{"formula": "hexagonal Hf₂Ge", "sg": "P6̄2m", "case": "neutral Ge monovacancy (site 2 of 2), calculated in a cell of 27 atoms", "xc": "HSE", "electronic DOS in a window of about ±0.4 eV centered on the Fermi energy [states/eV per atom]": 0.418}
{"formula": "Ag4Zn4AlGa3Te12", "sg": "P1", "xc": "HSE", "remark": "doubtful", "direction-averaged hole mass m_h (harmonic mean) [m_0]": 0.606}
{"formula": "monoclinic Mg₂BN₂Br", "sg": "C2/c", "case": "(001)-oriented surface, thickness t = 12.2 Å", "xc": "TASK", "ionisation energy [eV]": 5.93}
{"formula": "trigonal NiCuSb₂", "sg": "P3̄m1", "case": "(101̄0)-oriented surface, thickness t = 3.5 Å", "xc": "GGA-PBEsol", "γ_surf [J m-2]": 0.72}
{"formula": "orthorhombic CaMnFeC₂", "sg": "Fdd2", "xc": "PET-OMat-S (machine-learned potential)", "G_H [GPa]": 78.92, "E_VRH [GPa]": 207.4, "largest normal-mode wavenumber at the simulation cell's Brillouin-zone center [cm⁻¹]": 737.8, "mixing energy relative to CaFe₂C₂ and CaMn₂C₂ in the Fddd structure [meV per atom]": -1.101, "ν_VRH": 0.314, "v_L (polycrystal) [km s⁻¹]": 7.568}
{"formula": "ZrSnS₂Te₂", "case": "substitutional P on the S site (next to 2 Sn and 1 Zr) in a sheet, substituted fraction x = 1/12", "xc": "r²SCAN", "remark": "doubtful", "WF [eV]": 5.75}
{"formula": "orthorhombic Sc₂S₃", "sg": "Fddd", "case": "substitutional In on the Sc site (site 2 of 2), substituted fraction x = 1/16", "xc": "r²SCAN", "computed largest gap near E_F [eV]": 1.388, "computed highest occupied to lowest unoccupied eigenvalue gap [eV]": 1.388, "observed": "undoped Sc2S3 (Fddd): band gap = 2.8 eV"}
{"formula": "cubic Li₂CdGe", "sg": "Fm3̄m", "case": "(110)-oriented surface, thickness t = 4.5 Å", "xc": "LDA", "WF [eV]": 3.69}
{"formula": "HfZr2Zn3", "sg": "P4/mmm", "case": "(110) surface, 4.6 Å film", "xc": "r²SCAN", "remark": "doubtful: the cell's symmetry or starting geometry may have kept it from a lower structure", "WF [eV]": 4.19}
{"formula": "Rb2TeCl2Br4", "sg": "I4/m", "case": "(101) surface, 6.1 Å film", "xc": "r²SCAN", "computed VBM–CBM gap [eV]": 2.65}
{"formula": "rhombohedral Co₂NiAl₅", "sg": "R3̄m", "case": "substitutional Cu on the Co site, doped with 25% copper", "xc": "PBEsol+DMFT", "max. long-lived d moment (PM state) [μ_B]": 0.804, "max. d-shell μ_inst [μ_B]": 1.582}
{"formula": "monoclinic KSnH", "sg": "P2₁/m", "case": "(010)-oriented surface, thickness t = 6.9 Å", "xc": "GGA-PBEsol", "γ_surf [J m-2]": 0.33}